DFT results

Within DFT-HSE06, BiSc3Se6 in R-3 is found to have an energy of formation of -1.52 eV per atom.

Within linear response in r2SCAN, NbV2 in Fd-3m (spin-orbit: if heavy) is found to have an electron-phonon coupling λ in r2SCAN, with any correction for spin-orbit coupling of 1.19.